LDA gives NaGaGeO₄ (I-4, No. 82) a formation enthalpy of -2.09 eV/atom.

PET-MAD-S 1.6 (machine-learned potential) predicts that Ti₆TaAlC₄ (P-6m2, No. 187) has a formation enthalpy of -0.83 eV/atom.

HSE06 predicts that CdNbIr₂ (P4/mmm, No. 123) has a formation enthalpy of -0.37 eV/atom.

SevenNet-0 (machine-learned potential) gives Zr₂Zn₃Ga (Pmm2, No. 25) a formation enthalpy of -0.37 eV/atom.

PET-OMAD-S (machine-learned potential) predicts that TaTi₃Ge₂ (I4mm, No. 107) has a formation enthalpy of -0.59 eV/atom.

r²SCAN predicts that La₃Zn (P4/mmm, No. 123) has a formation enthalpy of -0.17 eV/atom.

GGA-PBEsol predicts that BeZn₂Se₂Te (P3m1, No. 156) has a formation enthalpy of -0.57 eV/atom.

HSE06 gives TiCuZnGe (Pmmm, No. 47) a formation enthalpy of -0.33 eV/atom.

r²SCAN predicts that BaAg₂SnS₄ (I222, No. 23) has a formation enthalpy of -0.95 eV/atom.

r²SCAN+D4 gives As₄O₂SeS₃ (P1, No. 1) (remark: doubtful: it includes the strain energy of another functional's geometry) a formation enthalpy of -0.52 eV/atom.

PBEsol+D3 gives Ga₂AlSb₃ (C222, No. 21) (remark: doubtful: it includes the strain energy of another functional's geometry) a formation enthalpy of -0.12 eV/atom.

GGA-PBEsol gives InGa₃N₂As₂ (P3m1, No. 156) a formation enthalpy of 0.00 eV/atom.

r²SCAN predicts that PdNiSi₂ (Pmm2, No. 25) has a formation enthalpy of -0.39 eV/atom.

HSE06 predicts that Ba₂SrSb₂ (P-3m1, No. 164) (remark: doubtful: it includes the strain energy of another functional's geometry) has a formation enthalpy of -1.16 eV/atom.

GGA-PBEsol gives Sc₄InAlN₆ (Amm2, No. 38) a formation enthalpy of -1.48 eV/atom.

GGA-PBEsol gives InAl₄PAs₄ (Imm2, No. 44) a formation enthalpy of -0.40 eV/atom.

LDA gives KNa₅H₄F₂ (Cm, No. 8) a formation enthalpy of -1.08 eV/atom.

mBEEF gives Cs₂KInI₄ (P2/m, No. 10) a formation enthalpy of -1.51 eV/atom.

r²SCAN+D3(BJ)-ATM predicts that Si₃GeN₄O₂ (P1, No. 1) has a formation enthalpy of -1.50 eV/atom.

PBEsol+D3 predicts that BaMg₃Te₄ (Pm-3m, No. 221) has a formation enthalpy of -0.92 eV/atom.

r²SCAN gives Fe2NiSn (F-43m) a formation enthalpy of 0.00 eV/atom.

SevenNet-l3i5+D3(BJ) (machine-learned potential) gives ZnAlCl₄ (P-1, No. 2) a formation enthalpy of -1.37 eV/atom.

WC gives NaO2F2 (C2/m) a formation enthalpy of -1.06 eV/atom.

MS0 predicts that Fr₄AuBr₃ (Cmmm, No. 65) has a formation enthalpy of -1.50 eV/atom.

r²SCAN+SOC predicts that TaW2Mo5 (I4/mmm) has a formation enthalpy of -0.07 eV/atom.

PET-OMat-S (machine-learned potential) predicts that Cd4ZnS2Se3 (Imm2) has a formation enthalpy of -0.65 eV/atom.

WC gives ZrNbMo (P3m1) a formation enthalpy of 0.01 eV/atom.

mBEEF gives MgCd2Zn3S6 (P3m1) a formation enthalpy of -0.94 eV/atom.

vdW-DF-cx gives CaGa₃Ge (Cm, No. 8) (remark: doubtful: it includes the strain energy of another functional's geometry) a formation enthalpy of -0.34 eV/atom.

r²SCAN gives ordered W₀.₈Mo₀.₂C (P-6m2, No. 187) a formation enthalpy of -0.23 eV/atom.

r²SCAN predicts that AgAlSe2 (P3m1) has a formation enthalpy of -0.65 eV/atom.

PET-OMat-S (machine-learned potential) gives Pt2ZnGa2 (P-3m1) a formation enthalpy of -0.58 eV/atom.